Calculated properties

Al<sub>2</sub>La<sub>2</sub>NiPd<sub>3</sub> (space group P3m1) by DFT-PBEsol → formation energy -0.75 eV per atom
Al<sub>2</sub>InP<sub>2</sub>Sb (space group Cm) by DFT-r2SCAN → formation energy -0.40 eV per atom
AlGaMgSe<sub>2</sub>Te<sub>2</sub> (space group P1) by DFT-PBEsol → formation energy -0.66 eV per atom
In<sub>2</sub>MgSe<sub>4</sub> (space group I422) by DFT-r2SCAN → formation energy -0.67 eV per atom
ordered GaP<sub>0.8</sub>Sb<sub>0.2</sub> (space group Imm2) by DFT (LDA) → formation energy -0.34 eV per atom
InSe (space group F-43m) by RPA@r2SCAN → formation energy -0.24 eV per atom [expt.: InSe (phase not stated): formation enthalpy -118 kJ/mol (powder, 298.15 K, uncertainty 13 kJ/mol, auxiliary data not documented, oxygen combustion calorimetry)]
PbZn4SSe4 (space group I-4m2) by DFT-PBEsol → formation energy -0.57 eV per atom
NbSiW (space group Fmmm) by DFT (LDA) (remark: doubtful: it includes the strain energy of another functional's geometry) → formation energy -0.39 eV per atom
Ir<sub>5</sub>V<sub>3</sub> (space group Amm2) by DFT-r2SCAN → formation energy -0.54 eV per atom
N<sub>8</sub>Si<sub>3</sub>Zr<sub>3</sub> (space group R-3m) by DFT-HSE06 → formation energy -1.03 eV per atom
Fe<sub>3</sub>Mn (space group Pm-3m) by DFT-PBEsol (remark: doubtful) → formation energy 0.04 eV per atom
NbZr3 (space group Pmm2) by DFT (LDA) (remark: doubtful: it includes the strain energy of another functional's geometry) → formation energy 0.08 eV per atom
InGaB2P4 (space group Amm2) by PET-MAD-S 1.6 (machine-learned potential) → formation energy -0.13 eV per atom
ordered Zr<sub>0.5</sub>Ti<sub>2.5</sub>Te<sub>2</sub> (space group Cmmm) by optB88-vdW (remark: doubtful: it includes the strain energy of another functional's geometry) → formation energy -0.53 eV per atom
Cu<sub>5</sub>Ge (space group R32) by r2SCAN+SOC → formation energy 0.01 eV per atom
O<sub>18</sub>Se<sub>3</sub>Te<sub>5</sub> (space group R3) by rVV10 → formation energy -0.91 eV per atom
SrZrSe2 (space group P63/mmc) by SevenNet-l3i5 (machine-learned potential) → formation energy -1.43 eV per atom
Ru<sub>2</sub>Ta<sub>5</sub>V<sub>3</sub>W<sub>2</sub> (space group I4mm) by r2SCAN+SOC → formation energy -0.21 eV per atom
HfN<sub>4</sub>Nb<sub>2</sub>Ta (space group Pmm2) by PET-OMAD-S (machine-learned potential) → formation energy -1.43 eV per atom
Al<sub>3</sub>GaInP<sub>5</sub> (space group R3m) by DFT (LDA) → formation energy -0.49 eV per atom
LiNa<sub>2</sub>S<sub>3</sub>SbSe (space group Cm) by r2SCAN+SOC → formation energy -0.92 eV per atom
CdPb<sub>3</sub>S<sub>5</sub>Sn (space group R3m) by MS-B86bl (remark: doubtful: it includes the strain energy of another functional's geometry) → formation energy -0.39 eV per atom
AlO<sub>4</sub>V (space group F-43m) by RPA@r2SCAN → formation energy -2.68 eV per atom
Cl<sub>6</sub>Cs<sub>2</sub>Si (space group Fm-3m) by DFT-PBEsol → formation energy -1.66 eV per atom